Compound; Space group; System; Theory; WF [eV]
copper molybdenum chloride (Cu2MoCl6); No. 146; sheet, 1-layer-thick film; MS0; 5.94